DFT results

Q: What does r2SCAN+rVV10 give for Fe at the Rh position (next to 7 Mg, 6 Rh and 1 V) in rhombohedral Mg3VRh4 (R-3m) (substitution level 1/16)?
A: The DOS within ~0.4 eV of E_F is 0.460 states/eV per atom.